First-principles data

Compound	Symmetry	Case	Method	Remark	Result
Pb2SnC12ClF5	P1	no spin	r²SCAN+rVV10	-	theoretical density 4.78 g/cm3; cohesive energy per atom 6.12 eV per atom
Co2SbAs5	C2/m	-	GGA-PBE	-	magnetic moment per atom 0.00 μB/atom
Cu5Ni2O7	C2/m	-	r2SCAN meta-GGA	-	largest atomic magnetic moment 1.58 Bohr magnetons; spontaneous magnetization 0.00 T; energy change from FM to the most stable non-FM ordering -100 meV per magnetic atom
CaUF6	Pmma	-	HSE06 hybrid DFT	-	computed band-gap energy 3.44 eV
HfOsB2	Pnma	-	r2SCAN meta-GGA	-	V/N 11.4 Å³/atom
U3B2N2	P-6m2	-	r2SCAN meta-GGA	the magnetic order is undecided	largest atomic magnetic moment 1.65 Bohr magnetons; spontaneous magnetization 0.00 T; absolute spin polarisation at the Fermi level 0.0 %; energy change from FM to the most stable non-FM ordering -3.3 meV per magnetic atom
SrAuF	P4/nmm	-	PBE0	-	V/N 21.1 Å³/atom
KTiTaO5	P2_1/m	-	r2SCAN meta-GGA	-	V/N 15.0 Å³/atom